First-principles data

HSE06 gives the sulfur-boron pair (S$_{Si}$–B$_{Si}$) in c-Si (charge 0, spin 1/2, about C3v symmetry, nucleus: Si with 4 Si at 2.35 to 2.36 Å, 3.41 Å from the atom with the most spin, mean of 3 alike) (remark: probably depends on the cell's size; the isotropic part lacks core polarization) an isotropic ²⁹Si hyperfine coupling a of -35.8 MHz and an axial ²⁹Si hyperfine coupling b (A∥ = a + 2b) of -1.78 MHz. HSE06 gives substitutional tungsten on the silicon site (W$_{Si}$) in 4H-SiC [#186] (4H polytype, charge +1, spin 1/2, on the quasi-cubic site of Si, about Cs symmetry, nucleus: Si with 4 C at 1.87 to 1.90 Å, 3.09 Å from the atom with the most spin) (remark: the isotropic part lacks core polarization) an isotropic ²⁹Si hyperfine coupling a of -68.9 MHz and an axial ²⁹Si hyperfine coupling b (A∥ = a + 2b) of -3.93 MHz. PBEsol on HSE06 geometries predicts that Fe on Si's site in α-quartz SiO2 [P3221] (charge -2, spin 2, about C2 symmetry, nucleus: Si with 4 O at 1.56 to 1.65 Å, 3.11 Å from the atom with the most spin, mean of 2 alike) (remark: the isotropic part lacks core polarization) has an isotropic ²⁹Si hyperfine coupling a of -4.76 MHz and an axial ²⁹Si hyperfine coupling b (A∥ = a + 2b) of -0.55 MHz. r2SCAN on HSE06 geometries predicts that nitrogen on the silicon site (N$_{Si}$) in β-Si$_3$N$_4$ [#176] (charge -2, spin 1/2, about C1 symmetry, nucleus: Si with 4 N at 1.71 to 1.74 Å, 2.52 Å from the atom with the most spin) (remark: the isotropic part lacks core polarization) has an isotropic ²⁹Si hyperfine coupling a of -52.4 MHz and an axial ²⁹Si hyperfine coupling b (A∥ = a + 2b) of -3.49 MHz.